Computed values

At the r2SCAN+rVV10 level, the (10-17) surface of Sc2GeSe [R-3m] shows a surface energy of 1.11 J/m2.
According to r2SCAN+rVV10, the (1-20) surface of Ca35PtN12Te18 [P1] has a surface energy of 0.74 J/m2.